{"formula": "ordered In2S1.5Se1.5", "sg": "Cm, No. 8", "case": "P substituting for Se (P_Se) (site 2 of 3), 1/9 substitution", "xc": "DFT-r2SCAN", "net spin moment of the cell [μB]": 1, "largest spin moment on one atom [μB]": 0.543}
{"formula": "wolframite-type NiMoO4", "case": "Co substituting for Mo (Co_Mo), 1/4 substitution", "xc": "DFT-r2SCAN", "net spin moment of the cell [μB]": 7.009, "largest spin moment on one atom [μB]": 1.296}
{"formula": "CaB2S4", "sg": "Cccm", "case": "Sc substituting for Ca, 1 in 6", "xc": "DFT-PBEsol", "remark": "doubtful: the moment doesn't fit the electron count, so bands are partly filled on this k-mesh", "net spin moment of the cell [μB]": 0.804, "largest spin moment on one atom [μB]": 0.395}
{"formula": "ordered Mg0.25Zn0.75Se0.75Te0.25", "sg": "R3m, No. 160", "case": "Cu substituting for Zn (Cu_Zn) (site 3 of 3), 1/12 substitution", "xc": "DFT (LDA)", "remark": "doubtful: the moment doesn't fit the electron count, so bands are partly filled on this k-mesh", "net spin moment of the cell [μB]": 0.553, "largest spin moment on one atom [μB]": 0.111}
{"formula": "SrAlVO5", "sg": "C2/c, No. 15", "case": "neutral vacant Sr site (Va_Sr), 32-atom supercell", "xc": "r2SCAN+rVV10", "net spin moment of the cell [μB]": 2, "largest spin moment on one atom [μB]": 0.744}
{"formula": "Sr4RuFe3O12", "sg": "P4/mmm, No. 123", "case": "neutral vacant O site (Va_O) (site 4 of 4), 40-atom supercell", "xc": "DFT-r2SCAN", "remark": "doubtful", "net spin moment of the cell [μB]": 30.36}
{"formula": "Mn2CoAl", "sg": "F-43m", "case": "Cu substituting for Co, 12.5% Cu", "xc": "BEEF-vdW", "remark": "doubtful: the moment doesn't fit the electron count, so bands are partly filled on this k-mesh", "net spin moment of the cell [μB]": 14.17, "largest spin moment on one atom [μB]": 2.745}
{"formula": "Ca2CdI6", "sg": "C2/m, No. 12", "case": "neutral vacant I site (Va_I) (next to 2 Ca and 1 Cd), 27-atom supercell", "xc": "rVV10", "remark": "doubtful", "net spin moment of the cell [μB]": 0.500, "largest spin moment on one atom [μB]": 0.154}
{"formula": "ordered In0.5Al0.5P0.5Sb0.5", "sg": "Pmm2, No. 25", "case": "neutral P-on-In antisite defect (P_In) (site 2 of 3), 24-atom supercell", "xc": "r2SCAN+rVV10", "net spin moment of the cell [μB]": 0.000, "largest spin moment on one atom [μB]": 0.000}
{"formula": "CuInHf2O6", "sg": "R3, No. 146", "case": "neutral In-on-Hf antisite defect (In_Hf) (site 1 of 2), 40-atom supercell", "xc": "r2SCAN+rVV10", "remark": "doubtful", "net spin moment of the cell [μB]": 1}
{"formula": "K2TiWN4", "sg": "I-4, No. 82", "case": "neutral Ti-on-W antisite defect (Ti_W), 40-atom supercell", "xc": "r2SCAN+D3(BJ)-ATM", "net spin moment of the cell [μB]": 2, "largest spin moment on one atom [μB]": 0.277}
{"formula": "NaMg2AlS4", "sg": "I-42m, No. 121", "case": "neutral vacant Na site (Va_Na), 64-atom supercell", "xc": "DFT-r2SCAN", "net spin moment of the cell [μB]": 1, "largest spin moment on one atom [μB]": 0.133}
{"formula": "epsilon-GaSe", "case": "Li substituting for Se (Li_Se) (site 1 of 2), 1/16 substitution", "xc": "rVV10", "remark": "doubtful: the moment doesn't fit the electron count, so bands are partly filled on this k-mesh", "net spin moment of the cell [μB]": 0.778, "largest spin moment on one atom [μB]": 0.061}
{"formula": "reidite (ZrSiO4)", "case": "Ga substituting for Si (Ga_Si), 1/10 substitution", "xc": "r2SCAN+D3(BJ)", "net spin moment of the cell [μB]": 1, "largest spin moment on one atom [μB]": 0.072}
{"formula": "InSnVBr6", "sg": "P312, No. 149", "case": "Hg substituting for In (Hg_In), 1/6 substitution", "xc": "r2SCAN50", "net spin moment of the cell [μB]": 11, "largest spin moment on one atom [μB]": 2.648}
{"formula": "ordered Cs0.5Rb0.5CaBi", "sg": "P4mm, No. 99", "case": "neutral vacant Cs site (Va_Cs), 24-atom supercell", "xc": "DFT-r2SCAN", "remark": "doubtful", "net spin moment of the cell [μB]": 0.500, "largest spin moment on one atom [μB]": 0.066}